* Ca2Cr(PO4)2·2H2O (P-1, triclinic): r²SCAN+U average Bader volume of Ca 11.7 Å³, average Bader volume of Cr 10.7 Å³, average Bader volume of H 1.5 Å³, average Bader volume of P 2.8 Å³, average Bader volume of O 14.7 Å³
* 2H-AgInO2 (P63/mmc): r2SCAN average Bader volume of Ag 21.3 Å³, average Bader volume of In 11.7 Å³, average Bader volume of O 13.0 Å³
* Pd3Pt2Sb (Cmmm, orthorhombic): r2SCAN average Bader volume of Pd 14.8 Å³, average Bader volume of Pt 17.4 Å³, average Bader volume of Sb 15.7 Å³
* Rb6CdBr8 (Fm-3m): r²SCAN+rVV10 average Bader volume of Rb 29.0 Å³, average Bader volume of Cd 17.6 Å³, average Bader volume of Br 44.0 Å³
* La4Ni3Bi8 (P-4m2): r²SCAN+rVV10 average Bader volume of La 23.5 Å³, average Bader volume of Ni 15.6 Å³, average Bader volume of Bi 33.9 Å³
* Cd2VO3(PO4) (Cm, monoclinic): r2SCAN average Bader volume of Cd 15.0 Å³, average Bader volume of V 7.4 Å³, average Bader volume of P 2.8 Å³, average Bader volume of O 15.1 Å³
* Sr3Zn6Sn5 (Pmmn, orthorhombic): r2SCAN average Bader volume of Sr 20.3 Å³, average Bader volume of Zn 19.6 Å³, average Bader volume of Sn 32.4 Å³
* MgAu8 (I4/mmm, tetragonal): r2SCAN average Bader volume of Mg 5.5 Å³, average Bader volume of Au 18.9 Å³
* CsLaSeS (R3m, rhombohedral): r²SCAN+rVV10 average Bader volume of Cs 38.5 Å³, average Bader volume of La 22.2 Å³, average Bader volume of Se 39.5 Å³, average Bader volume of S 35.8 Å³
* CuAu8Ge2 (C2/m): r2SCAN average Bader volume of Cu 11.7 Å³, average Bader volume of Au 18.9 Å³, average Bader volume of Ge 14.7 Å³
* Gd5Ge3C (P63/mcm): r2SCAN average Bader volume of Gd 18.9 Å³, average Bader volume of Ge 32.6 Å³, average Bader volume of C 17.2 Å³
* La4Rh3Pd (Pmm2): r2SCAN average Bader volume of La 22.4 Å³, average Bader volume of Rh 25.7 Å³, average Bader volume of Pd 25.7 Å³